Simulation summary

With ωB97M-V//r2SCAN+rVV10 with a CCSD(T) cluster correction, we obtain for the etch step (*O)3Si(OH) + HCl(g) + H2O(g) → (*O)3SiCl + H2O(g) + H2O(g) (HCl replacing OH, with H2O as the proton's relay) on hydroxylated α-cristobalite SiO$_{2}$(101) surface with a single-silanol density of 4.9 OH/nm² (1.63 nm² surface cell) (remark: r2SCAN+rVV10 missed its lab check on barriers; a higher saddle may lie on the way; the saddle covers only a later part of the step) an intrinsic barrier from the adsorbed state of 1.16 eV, a relative energy of the transition state, with the separated reactants as zero of 0.21 eV and a max_(i<j) (E$_{j}$ − E$_{i}$) along the reaction path, including desorption of 1.18 eV.
With HSE06-D3(BJ)//r2SCAN+rVV10, we obtain for the reaction I* + H* → HI(g) (recombinative desorption) at two bonded surface atoms (Si-I and Si-H) on H-terminated Si(110) except at the reaction site (1.25 nm² surface cell) (remark: r2SCAN+rVV10 missed its lab check on barriers) an activation energy E$_{a}$ of 2.96 eV.